Simulation summary

| Compound | Space group | Functional | Remark | Formation enthalpy [eV/atom] |
|---|---|---|---|---|
| SiGe3 | P3m1 | r2SCAN | - | 0.02 |
| Hf-Co-Ga compound HfCoGa5 | P4/mmm, no. 123 | HSE06 | - | -0.32 |
| silver cobalt tin sulfide (Ag2CoSnS4) | I-4, no. 82 | HSE06 | - | -0.51 |
| K2InGaTe4 | C2 | r2SCAN | - | -0.83 |
| KSnAs | P63mc | PET-MAD-S 1.6 (machine-learned potential) | - | -0.51 |
| Sc2Se | P-3m1 | HSE06 | doubtful: it includes the strain energy of another functional's geometry | -1.10 |
| GaAl2P2As | P3m1, no. 156 | TPSS | doubtful: it includes the strain energy of another functional's geometry | -0.53 |
| SnMg5Se4Te2 | P3m1, no. 156 | HSE06 | - | -1.06 |
| PdCu6Ge | P-6m2 | RPA@r2SCAN | - | -0.08 |
| Cd4SSe2Te | P-4m2, no. 115 | PBEsol+D3(BJ) | doubtful: it includes the strain energy of another functional's geometry | -0.44 |
| Na2YScTe4 | P2/m | PBEsol | - | -1.24 |
| Zn-Al compound Zn2Al3 | P-3m1, no. 164 | RPA@r2SCAN | - | 0.16 |
| Pd-Al-Sn compound Pd9AlSn2 | P4/mmm, no. 123 | PBEsol | - | -0.57 |
| Li3MgRu4Zn4 | Cm | BLYP | doubtful: it includes the strain energy of another functional's geometry | -0.06 |
| potassium calcium bromide (K2CaBr4) | I4/mmm, no. 139 | PBEsol | - | -1.97 |
| Co-Pt-Ni-Al compound Co2Pt2Ni3Al7 | P4/mmm, no. 123 | r2SCAN+rVV10 | - | -0.71 |
| Nb3WTi2C6 | C2/m | r2SCAN | - | -0.72 |
| strontium calcium bromide (Sr2CaBr6) | C2/m, no. 12 | PET-OMat-S+D3(BJ) (machine-learned potential) | - | -2.39 |
| CoCuAl | Imma | LDA | doubtful: it includes the strain energy of another functional's geometry | 0.04 |
| AlGa | R-3m | RPA@r2SCAN | - | 0.05 |
| Hf5Sc2N3 | R-3m | r2SCAN | - | -1.21 |
| copper chromium selenide (Cu2CrSe4) | Aem2, no. 39 | rev-vdW-DF2 | - | -0.12 |
| Sc-Ag-Zn compound Sc3AgZn2 | P-3m1, no. 164 | MS-B86bl | - | -0.39 |
| BaAgPSe4 | I-4, no. 82 | PBEsol | doubtful: it relaxed to a cell whose proportions differ from the given one's by over 8% | -0.60 |
| Ti-Mo-Al compound TiMo4Al | C2/m, no. 12 | PBEsol | - | -0.14 |
| zirconium osmium silicide (Zr2OsSi2) | C2/m, no. 12 | MACE-MPA-0 (machine-learned potential) | - | -0.86 |
| zinc lead tin oxide (ZnPbSn2O6) | R3, no. 146 | revTPSS | doubtful: it includes the strain energy of another functional's geometry | -1.52 |
| stannite-type CuMn2InSe4 | I-42m, no. 121 | SevenNet-0 (machine-learned potential) | - | -0.42 |
| Sb2NaTe4 | P3m1 | HSE06 | doubtful: it includes the strain energy of another functional's geometry | -0.09 |
| titanium selenide (TiSe2) | P63/mmc, no. 194 | LDA | doubtful: it includes the strain energy of another functional's geometry | -1.00 |
| TaReGe | P-62m | LDA | doubtful: it includes the strain energy of another functional's geometry | -0.20 |
| C6Cl2P2S4 | P21/c, no. 14 | LDA | doubtful: it includes the strain energy of another functional's geometry | 0.15 |